Computed values

We ran PET-OMat-S (machine-learned potential) on cubic ordered Mg0.25Zn0.75Se (P-43m) and found that its v_t (polycrystal) is 2.300 km s⁻¹ and its Debye temperature from elastic wave velocities is 263.6 K.
We ran HISS on γ′-trinickel aluminide (under biaxial strain of +2.4% in the (110) plane) and found that its calculated VBM–CBM gap is 0.00 eV. Experiment gives unstrained Ni3Al (Cu3Au type, Pm-3m) a band gap of 0 eV (a metal, no gap).
We ran DFT (PBEsol) on triclinic ordered Y2Se2.5S0.5 (P-1) and found that its isotropic aggregate V_P is 4.265 km s⁻¹, its v_t (polycrystal) is 2.462 km s⁻¹ and its Debye temperature from elastic wave velocities is 270.9 K.
When cubic Pt6AgSb (Fm-3m) is calculated with PET-OMat-S (machine-learned potential), the G_Hill is 36.66 GPa, the Young's modulus (Voigt–Reuss–Hill average) is 103.3 GPa, the second-order elastic constant C11 is 214.6 GPa, the second-order elastic constant C12 is 177.3 GPa, the second-order elastic constant C44 is 57.45 GPa and the Poisson's ratio (Voigt–Reuss–Hill average) is 0.409.